Computed values

| Compound | Space group | System | Theory | V/N [Å³/atom] |
|---|---|---|---|---|
| MgCd2Se3 (magnesium cadmium selenide) | P3m1, no. 156 | - | PBEsol | 27 |
| KGaSnS4 (potassium gallium tin sulfide) | I-4, no. 82 | +1.5% equibiaxial strain in (001) | LDA | 27 |